{"formula": "ordered Al0.25Ga0.75Sb", "sg": "P-43m", "xc": "PET-OMat-S (machine-learned potential)", "V/N [Å³/atom]": 30.1}